Calculated properties

crystal	symmetry	case	theory	remark	result
bare Ge(100), with buckled dimers (p(2×2))	-	O atom (bonded to O, and to Ge of the surface; one of 2 alike) of intact adsorbed O2, coverage 0.78 per nm²	HSE06 ΔSCF on r2SCAN+rVV10 geometries	not checked against measurements; at best metastable, as a reacted form is lower; less sure, as electrons probably drifted into a level that the hole pulls down	oxygen 1s core-electron binding energy shift (ΔCEBE) from O bonded to 2 H in gaseous H2O -4.25 eV
bare α-quartz SiO2(0001), closed by siloxane bridges	-	O atom (bonded to C and Al, and to Si of the surface) of intact adsorbed AlMe2(OiPr), coverage 0.70 per nm²	PBEsol ΔSCF on r2SCAN+rVV10 geometries	not checked against measurements	ΔBE(O 1s) vs. O bonded to C and Al in AlMe2(OiPr)(g) 1.11 eV
a-InGaZnO (In:Ga:Zn = 1:1:4)	-	O atom (neighbours Ga at 1.94 Å (which has 4 O), Ga at 1.97 Å (4 O), Zn at 2.05 Å (4 O), In at 2.28 Å (6 O); 3.81 Å from the defect) at an O vacancy with one H 3.6 Å away (charge -1; as H on metal; the missing O was bonded to 2 In and 2 Zn; the metals nearest to the vacant site are In at 1.8 Å, In at 2.1 Å, Zn at 2.3 Å, Zn at 2.4 Å and In at 3.5 Å)	HSE06 ΔSCF on r2SCAN geometries	not checked against measurements; a learned potential made the glass; it may ionize in a larger cell; metals trap two of the electrons, and in HSE06 such forms are almost never as stable as charge +1; without the cell's charged background, about 0.2 eV higher per unit of positive charge	EB(O 1s) − ⟨EB(O 1s, defect-free film)⟩ 0.41 eV
antiferrodistortive TiSrO3	-	Ag dopant on a Ti site, charge +1, atom: O with 1 Ag at 1.98 Å, 1 Ti at 2.01 Å and 4 Sr at 2.61 to 2.94 Å, 2.0 Å from the defect	PBEsol ΔSCF on r2SCAN geometries	such values missed their lab check; metastable, as the same atoms form a lower defect; less sure, as charge may have moved towards the hole	O 1s core-level shift relative to the same site in the perfect crystal 0.17 eV; ΔEB(O 1s) relative to the perfect-crystal O site average 0.16 eV
C-type Y2O3	-	O vacancy defect complexed with an Al dopant on an Y site, charge -2, on the Y site with 6 O at 2.25 to 2.33 Å, atom: O with 1 Al at 1.83 Å and 3 Y at 2.28 to 2.39 Å, 1.8 Å from the defect	HSE06 ΔSCF on r2SCAN geometries	such values missed their lab check	O 1s core-level binding energy shift from the defect-free crystal -0.35 eV
amorphous ternary oxide containing gallium and zinc in a mole ratio of 5 to 1	-	O atom (neighbours Ga at 1.81 Å (which has 4 O), Ga at 1.89 Å (5 O), Ga at 2.03 Å (5 O); 2.26 Å from the defect) at an O vacancy (charge +2; the missing O was bonded to 3 Ga; nearest metals Ga at 2.2 Å, Ga at 2.5 Å, Ga at 2.6 Å, Ga at 3.1 Å and Zn at 3.1 Å)	HSE06 ΔSCF on r2SCAN geometries	not checked against measurements; a learned potential made the glass; without the cell's charged background, about 0.2 eV higher per unit of positive charge	EB(O 1s) − ⟨EB(O 1s, defect-free film)⟩ 0.48 eV
Ga2O3 in the amorphous phase	-	O atom (neighbours Ga at 1.86 Å (which has 4 O), Ga at 1.87 Å (4 O), Ga at 1.92 Å (4 O); 2.36 Å from the defect) at an O vacancy (charge 0; the missing O was bonded to 3 Ga; nearest metals Ga at 1.6 Å, Ga at 1.8 Å, Ga at 2.1 Å, Ga at 3.1 Å and Ga at 3.3 Å)	HSE06 ΔSCF on r2SCAN geometries	not checked against measurements; a learned potential made the glass	EB(O 1s) − ⟨EB(O 1s, defect-free film)⟩ 0.06 eV
monoclinic ZrO2(010) sandwiched between TiN(001) electrodes with an excess of 5.5 O atoms/nm²	-	O atom (bonded to 1 Mg at 1.99 Å and 2 Zr at 2.00 to 2.05 Å; bonded to the added Mg; 4.2 Å into the monoclinic ZrO2(010) from the electrode's outer plane) at Mg on Zr's site (3.2 Å into the monoclinic ZrO2(010) from the electrode's outer plane) in a stack	PBEsol ΔSCF on r2SCAN geometries	atoms' shifts narrowly missed their lab check; one small model of the interface; includes a wider rearrangement of the stack	O 1s chemical shift relative to the same atom in the absence of the defect -0.16 eV; ΔEB^initial(O 1s) vs. the same atom without the defect -0.37 eV; O 1s chemical shift due to final-state effects, relative to the same atom in the defect-free system 0.21 eV
bare Pd(111) surface	-	O atom (bonded to H and C) of intact adsorbed HCOOH, coverage 0.95 per nm²	PBEsol ΔSCF on r2SCAN+rVV10 geometries	not checked against measurements	O 1s BE shift (adsorbate-free surface WF added, ref. O bound to H and C in HCOOH gas) -2.37 eV
bixbyite In2O3	No. 206	O self-interstitial complexed with a Ti dopant on an In site, charge -1, on the In site with 6 O at 2.13 to 2.23 Å, atom: O with 1 Ti at 1.81 Å and 2 In at 2.14 to 2.22 Å, part of the defect	r2SCAN ΔSCF	such values missed their lab check	O 1s core-level binding energy shift from the defect-free crystal -1.15 eV; initial-state O 1s binding-energy shift with respect to the pristine crystal -1.10 eV; ΔEB(O 1s) due to final-state effects (vs. the pristine host) -0.05 eV
non-crystalline Al2O3 layer over a non-crystalline InGa3Zn2O8 underlayer	-	O atom (bonded to 3 Ga at 1.96 to 2.02 Å and 1 In at 2.24 Å; 3.0 Å from the defect's centre; 6.3 Å into the amorphous InGa3Zn2O8 from the other interface) at interstitial O (charge -2; 6.5 Å into the amorphous InGa3Zn2O8 from the interface) in a stack	HSE06 ΔSCF	atoms' shifts narrowly missed their lab check; one small model of the interface; includes a wider rearrangement of the stack; atoms move off their sites	O 1s chemical shift relative to the same atom in the absence of the defect -1.11 eV
a-InGaZnO (In:Ga:Zn = 1:3:6)	-	O atom (neighbours Ga at 1.91 Å (which has 4 O), Zn at 1.92 Å (3 O), Zn at 2.07 Å (4 O), Zn at 2.39 Å (5 O); 2.42 Å from the defect) at an O vacancy holding one H (charge +1; as H on metal; the missing O was bonded to 1 Ga and 3 Zn; nearest metals Ga at 1.7 Å, Zn at 2.0 Å, Zn at 2.1 Å, Zn at 2.6 Å and Zn at 3.4 Å)	r2SCAN ΔSCF	not checked against measurements; a learned potential made the glass; without the cell's charged background, about 0.2 eV higher per unit of positive charge	EB(O 1s) − ⟨EB(O 1s, defect-free film)⟩ 0.09 eV
monoclinic HfO2(010) film with W(110) top and bottom electrodes and 5.6 × 10¹⁴ cm⁻² of extra oxygen	-	O atom (bonded to 2 W at 2.04 to 2.11 Å and 1 Hf at 2.05 Å; 3.6 Å from the defect's centre; 1.6 Å into the monoclinic HfO2(010) from the electrode's outer plane) at H on O's site (1.8 Å into the monoclinic HfO2(010) from the electrode's outer plane) in a stack	LAK ΔSCF on r2SCAN geometries	atoms' shifts narrowly missed their lab check; one small model of the interface; includes a wider rearrangement of the stack; the shift's zero is unsure by a few tenths of an eV	O 1s XPS chemical shift relative to the average binding energy 3–5.5 Å from the metal electrode in defect-free monoclinic HfO2(010) -0.82 eV
amorphous ternary oxide containing indium and gallium in a mole ratio of 1 to 2	-	O atom (neighbours Ga at 1.88 Å (which has 5 O), In at 2.11 Å (6 O), In at 2.14 Å (6 O), In at 2.43 Å (6 O)), defect-free, quenched sample 4	r2SCAN ΔSCF	not checked against measurements; a learned potential made the glass	EB(O 1s) − ⟨EB(O 1s, defect-free film)⟩ -0.04 eV
non-crystalline Al2O3 layer over a non-crystalline InGaZnO4 underlayer	-	O atom (bonded to 1 Zn at 1.95 Å, 1 Ga at 1.97 Å and 1 In at 2.21 Å; 2.9 Å from the defect's centre; 5.4 Å into the amorphous InGaZnO4 from the interface) at interstitial O (charge -2; 6.4 Å into the amorphous InGaZnO4 from the interface) in a stack	PBEsol ΔSCF on HSE06 geometries	atoms' shifts narrowly missed their lab check; one small model of the interface; includes a wider rearrangement of the stack	O 1s chemical shift relative to the same atom in the absence of the defect -0.76 eV; ΔEB^initial(O 1s) vs. the same atom without the defect -0.70 eV; O 1s chemical shift due to final-state effects, relative to the same atom in the defect-free system -0.06 eV
amorphous HfO2 on amorphous InGaZnO4	-	O atom (bonded to 1 H at 1.00 Å and 3 Hf at 2.15 to 2.29 Å; bonded to the added H; 3.5 Å into the amorphous HfO2 from the interface) at an O vacancy with added H (charge +3; 2.7 Å into the amorphous HfO2 from the interface) in a stack	PBEsol ΔSCF on HSE06 geometries	atoms' shifts narrowly missed their lab check; one small model of the interface; includes a wider rearrangement of the stack; atoms move off their sites; the passivant doesn't stay bonded at the defect	O 1s chemical shift relative to the same atom in the absence of the defect 1.33 eV; ΔEB^initial(O 1s) vs. the same atom without the defect 0.85 eV; O 1s chemical shift due to final-state effects, relative to the same atom in the defect-free system 0.48 eV
amorphous ternary oxide containing indium and gallium in a mole ratio of 3 to 1	-	O atom (neighbours Ga at 1.90 Å (which has 5 O), In at 2.06 Å (5 O), In at 2.12 Å (6 O); 2.75 Å from the defect) at interstitial H (charge -1; as H on metal; nearest metals In at 1.8 Å, In at 2.0 Å, Ga at 2.9 Å, In at 3.1 Å and In at 3.3 Å)	HSE06 ΔSCF on r2SCAN geometries	not checked against measurements; a learned potential made the glass; usually not the lowest form at this charge; without the cell's charged background, about 0.2 eV higher per unit of positive charge	EB(O 1s) − ⟨EB(O 1s, defect-free film)⟩ 0.04 eV
amorphous In-Zn oxide (In:Zn = 5:1)	-	O atom (neighbours Zn at 2.03 Å (which has 4 O), In at 2.15 Å (6 O), In at 2.15 Å (6 O), In at 2.39 Å (6 O)), defect-free, quenched sample 4	LAK ΔSCF on r2SCAN geometries	not checked against measurements; a learned potential made the glass	EB(O 1s) − ⟨EB(O 1s, defect-free film)⟩ -0.20 eV
non-crystalline Hf0.5Zr0.5O2 layer over a non-crystalline SiO2 underlayer	-	O atom (bonded to 1 Si at 1.60 Å and 1 Hf at 2.00 Å with an angle of 101°; 2.3 Å from the defect's centre; 1.4 Å into the amorphous SiO2 from the interface) at interstitial H (charge -1; 2.5 Å into the amorphous SiO2 from the interface) in a stack	PBEsol ΔSCF on HSE06 geometries	atoms' shifts narrowly missed their lab check; one small model of the interface	O 1s chemical shift relative to the same atom in the absence of the defect -0.26 eV; ΔEB^initial(O 1s) vs. the same atom without the defect -0.28 eV; O 1s chemical shift due to final-state effects, relative to the same atom in the defect-free system 0.02 eV
amorphous In-Zn oxide (In:Zn = 1:2)	-	O atom (neighbours Zn at 1.94 Å (which has 4 O), Zn at 2.03 Å (5 O), In at 2.11 Å (5 O), Zn at 2.11 Å (3 O); 2.76 Å from the defect) at interstitial H (charge -1; as H on metal; nearest metals Zn at 1.6 Å, Zn at 1.9 Å, In at 2.2 Å, Zn at 3.0 Å and In at 3.4 Å)	HSE06 ΔSCF on r2SCAN geometries	not checked against measurements; a learned potential made the glass; usually not the lowest form at this charge; without the cell's charged background, about 0.2 eV higher per unit of positive charge	EB(O 1s) − ⟨EB(O 1s, defect-free film)⟩ 0.13 eV
clean Si0.5Ge0.5(100)-p(2×2) with buckled dimers	-	O atom (bonded to Mo) of intact adsorbed MoO2Cl2, coverage 0.82 per nm²	r2SCAN ΔSCF on r2SCAN+rVV10 geometries	not checked against measurements; one random arrangement of the alloy; at best metastable, as a reacted form is lower; less sure, as electrons probably drifted into a level that the hole pulls down	chemical shift ΔEb of the oxygen 1s binding energy relative to oxygen bonded to molybdenum in MoO2Cl2 vapour -2.40 eV; final-state contribution to the O 1s core-level shift relative to O bonded to Mo in gas-phase MoO2Cl2 -2.75 eV
rock-salt MgO	-	Sc dopant on a Mg site complexed with a Ga dopant on a Mg site, charge 0, atom: O with 4 Mg at 1.90 to 2.15 Å, 1 Sc at 2.11 Å and 1 Ga at 2.47 Å, 2.1 Å from the defect	PBEsol ΔSCF on r2SCAN geometries	such values missed their lab check	O 1s core-level binding energy shift from the defect-free crystal -0.82 eV
amorphous Al2O3 with 7.2 OH per nm²	-	O atom (in H2O; bonded to 2 H, and to Al of the surface; donating 2 H bonds to O) of reacted OH (turned into H2O (with H from the slab, on Al)), coverage 0.90 per nm²	r2SCAN ΔSCF on r2SCAN+rVV10 geometries	not checked against measurements; one small patch, and a learned potential made the glass; the surface is metastable, as it has a lower form; other products may be lower	oxygen 1s core-electron binding energy shift (ΔCEBE) from O bonded to 2 H in gaseous H2O -1.87 eV; O 1s CLS in the initial-state approximation, relative to O bonded to 2 H in an isolated H2O molecule 0.33 eV; screening term in ΔEB(O 1s) relative to O bound to 2 H in H2O(g) -2.20 eV
hexagonal GaN	-	Sc dopant on a Ga site complexed with an O dopant on a N site, charge +1, atom: O with 3 Ga at 2.01 to 2.03 Å and 1 Sc at 2.08 Å, part of the defect	HSE06 ΔSCF on r2SCAN geometries	such values missed their lab check	O 1s binding energy minus that of oxygen substituting for nitrogen in charge state +1 -0.05 eV